* tetragonal MgCu2SnTe4 [#111]: HSE06 elastic constant C44 26.15 GPa, Poisson's ratio (Hill average) 0.309
* trigonal Ti5TaAl2C4 [#164]: r²SCAN lattice constant a 3.086 Å, lattice constant c 18.64 Å
* scandium oxybromide, 2D form: HSE06 calculated widest gap near the Fermi level 4.764 eV, calculated gap between filled and empty levels 4.764 eV
* tetragonal Fe4Pt4Ni [#139], (100) face, 16.1 Å film: PBEsol surface energy 2.53 J/m2
* WTi3Mo2C6 [C2/m], (100) surface, 4.6 Å film: PBEsol density of states within about 0.2 eV of the Fermi level 0.583 states/eV per atom
* yttrium(III) iodide, point defect Hf_Y in a sheet, 1 in 8: vdW-DF-cx ionization energy 3.92 eV
* monoclinic Zr2CoGa [#11]: PBEsol bulk modulus 132 GPa
* Ba2Sr2Sb2O [I4/mmm]: r2SCAN0 calculated widest gap near the Fermi level 2.014 eV, calculated gap between filled and empty levels 2.014 eV
* rhombohedral Y8Pt3PSe4 [#166]: r²SCAN density of states within about 0.4 eV of the Fermi level 0.607 states/eV per atom
* trigonal Ba3HfTi2O9 [#164], point defect Ga_Ti, 1 in 6: r2SCAN+D3(BJ) largest spin moment on one atom 0.056 μB
* Pd12CuSn6 [R-3]: r²SCAN lattice constant a 11.82 Å, lattice constant c 8.166 Å
* Y5RhAu4 [P4/mmm]: PET-OMAD-S (machine-learned potential) (remark: without LO-TO splitting) top optical phonon 183 cm-1
* tetragonal MgAl2Se4 [#121]: r²SCAN bulk modulus 42 GPa
* BeGePAs [I212121], neutral P vacancy, 64-atom cell: r2SCAN+D3(BJ)-ATM net spin moment of the cell 1 μB, largest spin moment on one atom 0.131 μB
* hexagonal V5P3N [#193]: PBEsol+DMFT largest lasting moment of a d shell in the paramagnet 0.282 μB, largest instantaneous moment of a d shell 1.833 μB
* tetragonal Zr3PbO8 [#121], point defect V_O⁰ (4-fold site), 24-atom cell, from the pure elements: PBEsol defect formation energy 1.68 eV
* tetragonal LiAgMoO4 [#82], (100) face, 7.6 Å film: HSE06 ionization energy 7.98 eV
* monoclinic MgAu6Zn5 [#12], point defect N_i⁰, 24-atom cell: PBEsol density of states within about 0.4 eV of the Fermi level 0.250 states/eV per atom
* rhombohedral CoPt3Ni3 [#160], (11-20) face, 4.0 Å film: PBEsol surface energy 2.41 J/m2
* monoclinic vanadium tetraphosphide [#15]: r²SCAN shortest distance between two atoms 2.205 Å
* δ-AuSn, point defect Ni_Au, 1 in 16: LDA (remark: doubtful: it includes the strain energy of another functional's geometry) substitution energy 0.03 eV
* CrPd4 [I4/m], (110) surface, 12.9 Å film: MVS (remark: not the ground state) density of states within about 0.2 eV of the Fermi level 1.287 states/eV per atom, spin polarisation near the Fermi level 76.36 %, largest spin moment on one atom 3.619 μB
* RuNbO4 [P-421m], (100) surface, 7.2 Å film: r²SCAN mean distance to the nearest neighbour 1.897 Å, distance between the film's outermost nuclei 6.927 Å, shortest distance between two atoms 1.827 Å
* KCuTe [P-6m2]: HSE06 mean electron mass 0.17 m_e